## intermetallic SrIn₂ in P6₃/mmc
r²SCAN+rVV10 results
net magnetic moment: 0.00 μB/atom